adsorption system of F₂ on hydroxylated In₂O₃(111) (bixbyite), 3.4 bridging OH nm^-2, molecularly adsorbed at 0.56 per nm² by r2SCAN+rVV10 (remark: partly dissociated, with a bond stretched by over 18%; at best metastable, as a reacted form is lower in r2SCAN+rVV10) => length of the shortest adsorbate-to-surface F-In bond 2.39 angstrom, minimum H-bond length, surface O-H···F (H···acceptor distance) 1.90 angstrom, largest-magnitude change in F-F bond length on adsorption (signed) 0.319 angstrom